First-principles data

SevenNet-0 (machine-learned potential) predicts that Pd$_{6}$Au$_{2}$CdAg$_{3}$ [No. 107] has a stiffness matrix element C44 of 48.59 GPa, a polycrystalline Poisson's ratio ν (Hill average) of 0.407, a longitudinal acoustic velocity (polycrystalline average) of 3.639 km/s, an isotropic aggregate V$_{S}$ of 1.443 km/s and a Debye temperature (elastic) of 189.5 K. hybrid DFT (HSE06) gives Rb$_{2}$NbSeI$_{2}$Br$_{3}$ [No. 42] a calculated bandgap energy of 1.85 eV. DFT (r2SCAN) gives Mg$_{2}$HgO$_{3}$ [No. 166] (remark: without LO-TO splitting) a maximum zone-center phonon frequency (no LO-TO splitting) of 707 cm-1. PET-OMAD-S (machine-learned potential) gives CaPd5 [P6/mmm] a G$_{VRH}$ of 59.90 GPa, a Hill Young's modulus E$_{H}$ of 156.5 GPa, a stiffness matrix element C11 of 201.3 GPa, a stiffness matrix element C12 of 88.50 GPa, a stiffness matrix element C13 of 96.27 GPa and a stiffness matrix element C33 of 260.0 GPa. DFT (PBEsol) gives SrPtWO$_{6}$ [No. 149] a formation energy of -1.91 eV atom⁻¹. DFT (r2SCAN) predicts that SrMg$_{2}$InGa [No. 42] has a DOS within ~0.4 eV of E$_{F}$ of 0.467 states/eV per atom and a largest normal-mode wavenumber at the simulation cell's Brillouin-zone center of 244.8 cm-1. DFT (LDA) gives Ru$_{5}$Ir [No. 189] a V/N of 13.1 Å³ per atom. DFT (r2SCAN) gives Ni$_{2}$PtMn [No. 123] a V/N of 12.6 Å³ per atom. HSE06+BSE gives KCP [Cc] a binding energy of the lowest Q = 0 exciton of 2.041 eV and a photon energy of the first optically allowed exciton resonance of 3.279 eV. DFT (PBEsol) gives ordered PbS$_{0.25}$Te$_{0.75}$ [No. 12] a formation energy of -0.40 eV atom⁻¹. WC gives RhPt$_{2}$Zn [No. 123] a DOS within ~0.2 eV of E$_{F}$ of 0.806 states/eV per atom and an average Fermi velocity of 4.241 10⁵ m/s. DFT (r2SCAN) gives Na2CrOCl5 [Cm] a largest single-site spin moment (m$_{max}$) of 0.977 μB. rMS-RPBEl gives Sr$_{2}$Zn [No. 139] a formation energy of -0.09 eV atom⁻¹. SCAN gives KAsS$_{2}$ [No. 164] a formation energy of -0.68 eV atom⁻¹. DFT (r2SCAN) predicts that Ta2Zr2MoP5 [P-6m2] has an ab-plane electron-phonon resistivity at 300 K of 58.38 μΩ·cm, a c-axis electron-phonon resistivity at 300 K of 582.4 μΩ·cm, a λ$_{e}$-ph of 0.486 and an electronic mean free path ℓ at 300 K of 2.693 nm. DFT (PBEsol) predicts that Si$_{2}$CN$_{4}$ [No. 41] (+0.5% (001) biaxial strain) has a static dielectric constant of 6.6. PET-MAD-S 1.6 (machine-learned potential) predicts that ordered K$_{0.2}$Na$_{0.8}$I [No. 166] has a stiffness matrix element C44 of 12.35 GPa, a polycrystalline Poisson's ratio ν (Hill average) of 0.252, a longitudinal acoustic velocity (polycrystalline average) of 2.887 km/s, an isotropic aggregate V$_{S}$ of 1.662 km/s and a Debye temperature (elastic) of 167.8 K. DFT (LDA) predicts that Cs$_{2}$TeBr$_{4}$I$_{2}$ [No. 139] has a V/N of 36.2 Å³ per atom. hybrid DFT (HSE06) gives AuCoP [No. 129] (remark: without LO-TO splitting) a maximum zone-center phonon frequency (no LO-TO splitting) of 390 cm-1. HISS gives HfIn$_{2}$Zn [No. 119] a V/N of 20.4 Å³ per atom. optB88-vdW gives MgCd$_{2}$InPd$_{6}$Si$_{2}$ [No. 160] a DOS within ~0.4 eV of E$_{F}$ of 0.381 states/eV per atom. hybrid DFT (HSE06) gives AgV$_{4}$GaC$_{2}$ [No. 187] a formation energy of -0.48 eV atom⁻¹. DFT (LDA) gives HfAu$_{4}$ [No. 87] ([001] axis strained uniaxially by +1%) a DOS within ~0.2 eV of E$_{F}$ of 0.299 states/eV per atom, a strain energy E$_{s}$ of 0.359 meV/atom and a stress along the uniaxial loading direction (positive for tension) of 0.748 GPa. DFT (PBEsol) predicts that W$_{2}$Cu [No. 164] has a bulk modulus B$_{0}$ of 263 GPa.